1. RbAlSi2O6 (No. 9): r2SCAN volume 14.6 Å³/atom
2. WO2Cl2 (No. 42): r2SCAN, of the electrons alone birefringence 0.069, refractive index 1.996
3. RbTl2Cr3O12 (No. 12): r2SCAN+rVV10 lowest optical vibration at Γ 12 cm⁻¹, highest vibration at Γ, with the longitudinal shift 1032 cm⁻¹
4. NiIrBeB (No. 156): r2SCAN net magnetic moment 0.00 μB/atom
5. CsBi2ClF6 (No. 38): r2SCAN electronic permittivity 3.14
6. LiRaBr3 (R-3c): HSE06 calculated band gap 4.96 eV
7. K2AuP (No. 63): r2SCAN+rVV10 density 4.67 g/cm³, energy above competing phases -63 meV/atom, cohesive energy 2.88 eV/atom
8. LiSrAs (No. 194): HSE06 calculated band gap 1.86 eV
9. Mg3Rh4As (No. 123): r2SCAN volume 14.4 Å³/atom
10. defect chalcopyrite ZnIn2Se4: at 0 K, r2SCAN+rVV10 largest clamped Pockels coefficient r 4.43 pm/V, largest clamped n³r 80.0 pm/V, clamped n³r over the permittivity along the field in the best direction 7.80 pm/V
11. Mg2(CO3)I2 (No. 150): r2SCAN highest vibration at Γ, without the longitudinal shift 1485 cm⁻¹, strongest Raman line between 120 and 400 cm⁻¹ 196 cm⁻¹, scattering efficiency of the strongest Raman line between 120 and 400 cm⁻¹ 29.6 10⁻⁹ per cm and steradian, scattering efficiency of all the Raman lines between 120 and 400 cm⁻¹, longitudinal ones aside 55.3 10⁻⁹ per cm and steradian, share of the strongest Raman line between 120 and 400 cm⁻¹ in the spectrum's area 11 %
12. CuBe2BS4 (No. 31): derived from HSE06 and from r2SCAN's bands fitted to HSE06's (with spin-orbit coupling) calculated band gap with spin-orbit coupling 3.69 eV
13. Li2InSn4 (No. 127): r2SCAN formation energy -0.16 eV/atom
14. PtCuSi (No. 216): r2SCAN volume 15.6 Å³/atom
15. Rb2O2H(OH)·H2O (Pm): HSE06 calculated band gap 4.80 eV
16. GaSbO4 (No. 65), gap: HSE06, wavelength: 589, thickness: 500: an independent-particle absorption spectrum (r2SCAN, shifted to HSE06's gap) Abbe number 35.8
17. Lu2NiSn6 (Cmmm): r2SCAN+rVV10 density 9.00 g/cm³, energy above competing phases -14 meV/atom, cohesive energy 4.32 eV/atom, states at Fermi level 0.30 per eV per atom
18. K3Ba3AsP2 (No. 189): HSE06 calculated band gap 1.25 eV
19. LaBr (No. 194): r2SCAN+rVV10 density 6.48 g/cm³, energy above competing phases -56 meV/atom, cohesive energy 4.46 eV/atom, states at Fermi level 0.41 per eV per atom
20. CaSb2O6 (No. 150): r2SCAN formation energy -2.04 eV/atom
21. MoSi2P4 (No. 194): r2SCAN+rVV10 with independent particles and HSE06's gap, where absorption reaches 1 per μm (remark: by direct transitions alone, 0.05 eV above the indirect gap) photon energy at which absorption reaches 1 per μm 1.19 eV
22. Ba4Bi2O (I4/mmm): r2SCAN net magnetic moment 0.00 μB/atom
23. Na2PtAs2 (P4/mbm): r2SCAN volume 19.8 Å³/atom
24. Tl4Br3Cl (No. 123): r2SCAN+rVV10 (remark: without LO-TO splitting) highest zone-center phonon frequency 154 cm-1